First-principles data

## single Cu adatom at a close-packed step of Ta(110)
PBEsol results
distance to the nearest Ta atom (at the step's foot): 2.47 Å
Bader charge (at the step's foot): -0.51 e
magnitude of its Hirshfeld spin moment (at the step's foot): 0.00 μB

## hafnium substituting for gallium near the interface of amorphous HfO2 on amorphous InGa3Zn2O8, 2.8 Å into the a-InGa3Zn2O8 from interface 1
HISS results
remark: one site in one model; shallow levels aren't counted; includes a wider rearrangement of the stack
stable charge across the gap of amorphous InGa3Zn2O8: 1 e

## freestanding Hf0.5Zr0.5O2 membrane with (011) faces and 8 cation layers, derived from the polar oIII polymorph (Pca2_1), polar axis: c, ordering: alternate Hf/Zr planes, surface substitution: O → NH, count on each face: 3 per 37 Å² cell
r²SCAN+rVV10 results
remark: not checked against measurements; it may have no barrier to the lower form; only metastable
mean bond length of NH bound to 3 cations (at the polarization's positive face): 2.25 Å
mean Bader charge of NH bound to 3 cations (at the polarization's positive face): -1.22 e
mean bond length of NH2 bound to 2 cations (at the polarization's positive face): 2.38 Å
mean Bader charge of NH2 bound to 2 cations (at the polarization's positive face): -0.67 e
mean bond length of O bound to 3 cations (at the polarization's positive face): 2.14 Å
mean Bader charge of O bound to 3 cations (at the polarization's positive face): -1.34 e

## Cu (space group No. 225), free-standing [100] NW (diameter 0.61 nm), 9 atoms per unit cell, T = 300 K, transport along the wire axis
PBEsol on rescaled r²SCAN geometries results
remark: not checked against measurements
ballistic conductance: 5.57 G₀
ballistic conductance per cross-sectional area: 1.51 ×10¹⁵ S/m²
ratio to the bulk's ballistic conductance per area: 1.35
ratio to the bulk's conductivity (at the same constant relaxation time): 1.10

## the gas-phase ion-pair formation e⁻ + In(NMe2)2 → In(NMe2)⁺ + NMe2⁻ + e⁻
PBE0-D3(BJ)//ωB97X-D3(BJ) results
remark: not checked against measurements
thermochemical threshold energy at 0 K: 6.94 eV

## dissociation of adsorbed CH3CH2CH into adsorbed CH3CH2C and H on Rh(211)
r²SCAN+rVV10//rev-vdW-DF2 results
remark: the same calculation in rev-vdW-DF2 missed its lab check; the slab's lower magnetic state isn't used
activation barrier from the adsorbed reactant: 0.16 eV

## neutral complex [WO(C6H4O2)(C6H5O2)(OH)] in water, distorted octahedral, singlet, ligand bound by 3 phenolic O and 1 phenolic OH, protonated at coordinated phenolic O; ligand, in any protonation state: catecholate
B3LYP-D4/C-PCM with no outer waters results
O-H bond length of the most positive H: 0.972 Å
zero-point energy: 532.7 kJ/mol
coordination number of W: 6

## model 4 of the polar SiO2/4H-SiC interfaces, C atom (bonded to 1 H at 1.09 Å and 3 C at 1.63 to 1.65 Å; 1.5 Å from the defect's centre; 0.9 Å into the 4H-SiC from the interface at the Si face (0001) of 4H-SiC) at a regular C-C bond with added H (charge +1; 0.2 Å into the 4H-SiC from the interface at the Si face (0001) of 4H-SiC) in a stack
HSE06 ΔSCF results
remark: atoms' shifts narrowly missed their lab check; one small model of the interface; the passivant doesn't stay bonded at the defect
core-level C 1s binding-energy shift (relative to the mean line inside the 4H-SiC without the defect): 3.30 eV